DFT results

Q: What does DD-RSH-CAM give for a native O interstitial in Ba₂GeO₄ [P2₁/c]?
A: The trap level Et − Ev (2+/1+) is 2.15 eV, the trap depth Ec − Et (2+/1+) is 5.41 eV, the trap level Et − Ev (1+/0) is 2.29 eV, the trap depth Ec − Et (1+/0) is 5.27 eV, the trap level Et − Ev (0/1-) is 3.82 eV and the trap depth Ec − Et (0/1-) is 3.74 eV.

Task: estimate the DD-RSH-CAM result for a Pm-on-Pr antisite in Cs₃Pr₂PmS₆ [C2/m] (remark: 4f levels left out).
Answer: trap level Et − Ev (2+/0) 0.77 eV and trap depth Ec − Et (2+/0) 2.94 eV

Task: estimate the HSE06 result for a Cl dopant on an O site in inverse spinel Zn₂SnO₄ [Imma] (site multiplicity 8, Wyckoff letter h, frac. coords 0 0.02 0.23).
Answer: trap level Et − Ev (1+/0) 2.79 eV and trap depth Ec − Et (1+/0) 0.03 eV

Task: estimate the r2SCAN with HSE06 band edges result for a F dopant on an O site in La₂Ta₃O₈S₂ [Pnnm] (site multiplicity 8, Wyckoff letter h, frac. coords 0.21 0.72 0.25) (remark: further charges may be stable).
Answer: trap level Et − Ev (1+/0) 1.04 eV and trap depth Ec − Et (1+/0) 0.76 eV

Task: estimate the HSE06 result for a Pr dopant on a Cd site in β-NaFeO2-type CdGeN₂ (remark: 4f levels left out).
Answer: trap level Et − Ev (1+/0) 2.25 eV and trap depth Ec − Et (1+/0) 0.02 eV

Q: What does HSE06 give for a Mg dopant on an Y site in orthorhombic YF₃ [Pnma] (remark: further charges may be stable)?
A: The trap level Et − Ev (0/1-) is 1.49 eV and the trap depth Ec − Et (0/1-) is 8.76 eV.

Q: What does r2SCAN+rVV10 with HSE06 band edges give for F on Se's site in Rb4Th2(P2Se6)3 [P-1] (site 2i at 0.27 0.03 0.98)?
A: The trap level Et − Ev (1+/1-) is 1.31 eV and the trap depth Ec − Et (1+/1-) is 1.02 eV.

Task: estimate the HSE06 result for O on Cl's site in Na6CdCl8 [Fm-3m] (site 24e at 0.24 0 0).
Answer: trap level Et − Ev (2+/1+) 0.03 eV, trap depth Ec − Et (2+/1+) 5.57 eV, trap level Et − Ev (1+/0) 1.89 eV, trap depth Ec − Et (1+/0) 3.71 eV, trap level Et − Ev (0/1-) 2.71 eV and trap depth Ec − Et (0/1-) 2.88 eV

Q: What does DD-RSH-CAM give for a missing O atom in Au₂O₃ [Fdd2] (on the 8a site, fractional coordinates 0, 0, 0.06)?
A: The trap level Et − Ev (0/1-) is 2.08 eV and the trap depth Ec − Et (0/1-) is 1.00 eV.

Q: What does r2SCAN with HSE06 band edges give for a Cl dopant on an O site in GaVO₄ [Cmcm] (8f (0, 0.24, 0.03)) (remark: further charges may be stable)?
A: The trap level Et − Ev (1+/0) is 2.89 eV and the trap depth Ec − Et (1+/0) is 1.87 eV.

Task: estimate the r2SCAN with HSE06 band edges result for a missing K atom in KZn₄P₃ [R3̄m].
Answer: trap level Et − Ev (0/1-) 0.01 eV and trap depth Ec − Et (0/1-) 1.19 eV

Task: estimate the r2SCAN+rVV10 with HSE06 band edges result for S on Hg's site in HgCdS2 [Pna21].
Answer: trap level Et − Ev (2+/1+) 0.29 eV, trap depth Ec − Et (2+/1+) 1.03 eV, trap level Et − Ev (1+/0) 0.56 eV, trap depth Ec − Et (1+/0) 0.76 eV, trap level Et − Ev (0/2-) 1.30 eV and trap depth Ec − Et (0/2-) 0.02 eV